{"formula": "TeSe2", "case": "S substituting for Se in a sheet, 1 in 24", "xc": "SCAN+rVV10", "calculated largest spacing between adjacent energy levels near the Fermi level [eV]": 0.615, "calculated HOMO-LUMO gap [eV]": 0.615}
{"formula": "trigonal CuYMgP2(11-20)", "sg": "P3m1", "case": "16.0 Å film", "xc": "PBEsol", "E_surf [J m-2]": 1.15}
{"formula": "In3Ga3N2As4", "sg": "Cm", "case": "O substituting for N, 1 in 6", "xc": "SevenNet-0 (machine-learned potential)", "substitutional energy [eV]": -2.55}
{"formula": "TiNb10", "sg": "C2/m", "xc": "HSE06", "remark": "doubtful: it includes the strain energy of another functional's geometry", "E_form [eV/atom]": 0.02}
{"formula": "monoclinic Cu2MgSiSe3Te(010)", "sg": "Cm", "case": "8.2 Å film", "xc": "PBEsol+U", "remark": "doubtful: it includes the strain energy of another functional's geometry", "E_surf [J m-2]": 0.52}
{"formula": "YHf2Zr3N6", "sg": "C2/m", "xc": "PBEsol", "Debye temperature from elastic constants [K]": 597.6}
{"formula": "monoclinic ordered HfS1.75Se0.25", "sg": "Cm", "case": "nanosheet, 1 layer", "xc": "MACE-MPA-0+D3(BJ) (machine-learned potential)", "cleavage energy E_cl [J m-2]": 0.40}
{"formula": "Au2SiTe4", "case": "slab cut parallel to the (101) plane, about 10 Å thick (on the ordered crystal's own axes), with Se for the outermost Te", "xc": "PBEsol", "electron work function [eV]": 5.14}